DFT results

## MgAl2SiN4 (No. 31), (230) face
DFT (r2SCAN) results
surface energy per unit area: 2.24 J m-2

## Ta6Mo5Pt (No. 71)
DFT (r2SCAN) results
formation energy per atom: -0.31 eV/atom

## Zr2Sn3Si (No. 51)
the bands' velocities (r²SCAN, with PBEsol's spin-orbit correction) results
plasma frequency ωp (r²SCAN, with any spin-orbit correction): 2.96 eV

## BaCu2SnS4 (barium copper tin sulfide) (No. 152), temperature: 300
hybrid DFT (HSE06) results
c-axis lattice thermal conductivity at 300 K from the Boltzmann transport equation with HSE06: 1.47 W/mK